First-principles data

| formula | space group | case | theory | remark | result |
|---|---|---|---|---|---|
| trigonal AlBNP | #156 | (0001) in-plane biaxial strain of +1.5% | HSE06 hybrid DFT | - | calculated energy gap 2.2 eV |
| MgAg2Al2 | C2/m | +2.4% biaxial strain in the (001) plane | DFT (PBEsol) | doubtful | strain energy 5.282 meV per atom |
| tetragonal ordered Hf₀.₂₅Zr₀.₇₅TaN | #107 | - | r2SCAN meta-GGA | - | DOS near E_F (about ±0.4 eV) 0.423 states/eV per atom; maximum phonon frequency at Γ (simulation cell) 580.8 cm^-1; mixing energy relative to ZrTaN and HfTaN in the P4/nmm structure 1.010 meV per atom |
| tetragonal ReV₇ | #139 | - | OFR2 | - | calculated energy gap 0.0 eV |